## Sr₂CuZn [R3m, #160], [112̄0] axis strained uniaxially by +3.6%
AM05 results
remark: doubtful
N(E) within ~0.2 eV of EF: 0.614 states/eV per atom
mean magnitude of the group velocity on the Fermi surface: 5.322 10⁵ m/s
strain energy: -2.553 meV per atom
uniaxial stress (tension positive): 0.541 GPa

## Rb₃SeO₄H [P4̄3m, #215]
r2SCAN meta-GGA results
cell volume per atom: 22.0 Å³ per atom

## BaCa₂P₂ [P3̄m1, #164], +3% axial strain along [112̄0] at fixed cross-section
MS-PBEl results
strain energy: 5.914 meV per atom
uniaxial stress (tension positive): 1.987 GPa

## MgZnMo2N4 [P-3m1]
PET-OMat-S (machine-learned potential) results
isotropic shear modulus μ (Hill approximation): 119.1 GPa
VRH-averaged elastic modulus E: 307.6 GPa
elastic constant C11: 491.8 GPa
elastic constant C12: 158.6 GPa
elastic constant C13: 87.09 GPa
elastic constant C33: 567.5 GPa